Computed values

1. trigonal NiAlIrO6 (space group P-31c): r2SCAN+U field gradient Vzz (Ir) 15.1 ×10²¹ V/m², field gradient's asymmetry (Ir) 0.00, quadrupole coupling size (Ir) 298 MHz, highest NQR line (Ir) 149 MHz
2. hexagonal Sc3IrGa5 (space group P-62m): DFT (r2SCAN) field gradient Vzz (Ir) -4.12 ×10²¹ V/m², field gradient's asymmetry (Ir) 0.00